RbCe2SbS8 (Cm) by r2SCAN+rVV10 → CBM effective mass 25.00 mₑ
C7H19Cl2IrOP2 (Pc) by r2SCAN+rVV10 → average atomic basin volume of iridium from Bader analysis 17.0 Å3, average atomic basin volume of hydrogen from Bader analysis 7.0 Å3, average atomic basin volume of carbon from Bader analysis 12.2 Å3, average atomic basin volume of phosphorus from Bader analysis 9.3 Å3, average atomic basin volume of oxygen from Bader analysis 20.5 Å3, average atomic basin volume of chlorine from Bader analysis 31.5 Å3
Pd4CuIn (C2/m) by DFT-r2SCAN → imaginary part of the dielectric constant due to interband transitions at 0.5 eV 39, imaginary part of the dielectric constant due to interband transitions at 0.75 eV 25, imaginary part of the dielectric constant due to interband transitions at 1 eV 24, imaginary part of the dielectric constant due to interband transitions at 1.25 eV 23, imaginary part of the dielectric constant due to interband transitions at 1.5 eV 19, imaginary part of the dielectric constant due to interband transitions at 2 eV 15
CrSeS (P-6m2) by DFT-HSE06 → theoretical direct band gap 0.45 eV
Ba2Mg (I4/mmm) by DFT-r2SCAN → Vzz at the Ba nucleus 0.00 ×10²¹ V/m², Vzz at the Mg nucleus 0.31 ×10²¹ V/m², EFG asymmetry parameter η at the Mg site 0.00, unsigned quadrupole coupling constant (QCC) of Mg 1.48 MHz, highest Mg NQR frequency 0.444 MHz
V4ZnC3 (P63/mmc) by DFT-r2SCAN → imaginary part of the dielectric constant due to interband transitions at 0.5 eV 51, imaginary part of the dielectric constant due to interband transitions at 0.75 eV 40, imaginary part of the dielectric constant due to interband transitions at 1 eV 41, imaginary part of the dielectric constant due to interband transitions at 1.25 eV 47, imaginary part of the dielectric constant due to interband transitions at 1.5 eV 48, imaginary part of the dielectric constant due to interband transitions at 2 eV 25
BeGeAsP (Cc) by r2SCAN shifted to the HSE06 gap → index of refraction at 589 nm along a principal axis tilted 58° from a 3.47, n (E ∥ b, λ = 589 nm) 3.57, n (λ = 589 nm, E at 23° to c) 3.60
Sc3CuZn2 (P4/mmm) by DFT-r2SCAN (remark: metallic, and in good metals electrons carry most of the heat) → B/G 1.82, longitudinal wave velocity 5.44 km s⁻¹, transverse speed of sound 3.07 km s⁻¹, Debye sound velocity vD 3.41 km s⁻¹, Debye temperature 388 K, minimum lattice thermal conductivity 0.94 W/m-K